Simulation summary

- Y2Ni2Cu (Immm): PBEsol ρ 6.902 g/cc, nearest-neighbor distance averaged over all atoms 2.578 Å, lattice parameter along the a axis 4.111 Å, lattice parameter b 5.225 Å, c 8.037 Å, Ni-site bond length averaged over the 10 nearest neighbours 2.729 Å
- MnW<sub>3</sub>Hf<sub>2</sub> (R-3m, rhombohedral): r2SCAN ρ 15.60 g/cc, nearest-neighbor distance averaged over all atoms 2.741 Å, lattice parameter along the a axis 5.317 Å, c 12.57 Å, W-site bond length averaged over the 6 nearest neighbours 2.638 Å